Simulation summary

1. freestanding (010)-oriented monoclinic ZrO$_{2}$ (P21/c) thin film with a thickness of 6 cation layers, clean film held at -3% biaxial lattice strain: r2SCAN+rVV10 (remark: not checked against measurements) mean cation Bader charge in cation layer 1 (counted from the surface, mean of both faces) 2.61 e, mean cation Bader charge in cation layer 2 (counted from the surface, mean of both faces) 2.65 e, mean cation Bader charge in cation layer 3 (counted from the surface, mean of both faces) 2.66 e
2. isolated Al$_{2}$O$_{3}$(100) slab of 6 cation layers built from the θ phase (C2/m), Miller indices referred to a 11.8 × 2.9 × 5.6 Å cell, 2×1 surface cell, 3 HF adsorbed per 33 Å² cell on each surface: r2SCAN+rVV10 (remark: not checked against measurements) mean cation Bader charge in cation layer 1 (counted from the surface, mean of both faces) 2.51 e, mean cation Bader charge in cation layer 2 (counted from the surface, mean of both faces) 2.50 e, mean cation Bader charge in cation layer 3 (counted from the surface, mean of both faces) 2.50 e
3. slab model of the orthorhombic Pca21 Hf$_{0.5}$Zr$_{0.5}$O$_{2}$ (101) surface (free-standing, 8 cation layers), P$_{s}$ along c, interleaved Hf and Zr atomic layers, double-sided H$_{2}$O adsorption, 4 per side per 37 Å² cell: r2SCAN+rVV10 (remark: not checked against measurements; it may have no barrier to the lower form; only metastable) mean cation Bader charge in cation layer 1 (counted from the polarization's positive face) 2.69 e, mean cation Bader charge in cation layer 2 (counted from the polarization's positive face) 2.67 e, mean cation Bader charge in cation layer 3 (counted from the polarization's positive face) 2.67 e, mean cation Bader charge in cation layer 4 (counted from the polarization's positive face) 2.67 e, mean cation Bader charge in cation layer 5 (counted from the polarization's positive face) 2.68 e, mean cation Bader charge in cation layer 6 (counted from the polarization's positive face) 2.67 e
4. freestanding ($\bar{1}$11)-oriented monoclinic HfO$_{2}$ (P21/c) thin film with a thickness of 5 cation layers, NH$_{3}$ coverage of 1 per 44 Å² on each side: r2SCAN+rVV10 (remark: not checked against measurements) mean cation Bader charge in cation layer 1 (counted from the surface, mean of both faces) 2.63 e, mean cation Bader charge in cation layer 2 (counted from the surface, mean of both faces) 2.66 e, mean cation Bader charge in cation layer 3 (counted from the surface, mean of both faces) 2.66 e
5. free-standing wurtzite (P6_3mc) GaN(10$\bar{1}$0) slab with 6 cation layers, clean film held at -2% biaxial lattice strain: r2SCAN+rVV10 (remark: not checked against measurements) mean cation Bader charge in cation layer 1 (counted from the surface, mean of both faces) 1.57 e, mean cation Bader charge in cation layer 2 (counted from the surface, mean of both faces) 1.62 e, mean cation Bader charge in cation layer 3 (counted from the surface, mean of both faces) 1.63 e
6. 5-cation-layer free-standing (100) slab of α-PbO$_{2}$-structured TiO$_{2}$ (Pbcn), orientation given in the axes of a 4.5 × 5.5 × 4.9 Å cell, both faces clean: r2SCAN+rVV10 (remark: not checked against measurements) mean cation Bader charge in cation layer 1 (counted from the surface, mean of both faces) 2.24 e, mean cation Bader charge in cation layer 2 (counted from the surface, mean of both faces) 2.35 e, mean cation Bader charge in cation layer 3 (counted from the surface, mean of both faces) 2.36 e
7. isolated slab of 4 cation layers cleaved from bulk Fm-3m fluorite CeO$_{2}$ parallel to (110), no adsorbates: r2SCAN+rVV10 (remark: not checked against measurements) mean cation Bader charge in cation layer 1 (counted from the surface, mean of both faces) 2.31 e, mean cation Bader charge in cation layer 2 (counted from the surface, mean of both faces) 2.38 e
8. a free-standing (11-20) film of 3 cation layers cut from wurtzite (P63mc) AlN, bare: r2SCAN+rVV10 (remark: not checked against measurements) mean cation Bader charge in cation layer 1 (counted from the surface, mean of both faces) 2.34 e, mean cation Bader charge in cation layer 2 (counted from the surface, mean of both faces) 2.42 e